Computed values

gaseous [(AlMe2(OiPr))2]⁺, doublet, cation of: isopropoxodimethylaluminium dimer
functional: ωB97X-D3(BJ)
maximum Hirshfeld Nα − Nβ on one Al atom: 0.11
lowest methyl ligand spin population (Hirshfeld): 0.00
highest Hirshfeld spin population on one methyl ligand: 0.74
Hirshfeld spin population on each isopropoxo ligand: 0.02

β-Ga2O3 (C2/m) with Ta on 1.67% of the Ga sites (6.3×10²⁰ cm⁻³), periodic array of neutral dopants, site beside 6 O, at the undoped r2SCAN lattice, no spin-orbit coupling
functional: TASK on r2SCAN geometries
remark: not checked against measurements
computed majority-spin in-gap impurity band centroid above the valence band edge: 3.60 eV
computed bottom of the majority-spin impurity band in the band gap, measured from the valence band maximum: 3.59 eV
computed upper limit of the majority-spin band of impurity gap states above the valence-band maximum (VBM): 3.61 eV
filling fraction of the dopant-induced majority-spin band in the gap: 100 %
weight of the majority-spin in-gap impurity states on the Ta site: 78 %
contribution from the neighbours of Ta to the impurity band in the band gap (majority spin): 10 %